Simulation summary

crystal  case  theory  remark  (+2/0) charge transition level above the VBM of 4H-SiC [eV]
Si vacancy with added 2 H near the interface of nitrided SiO2 on 4H-SiC(11-20)  site 2.2 Å into 4H-SiC from slab interface 1  r²SCAN  one site in one model; the defect moves or rebonds away from this site; includes a wider rearrangement of the stack; a broken-symmetry spin state; the same calculation in HSE06 missed its lab check  0.21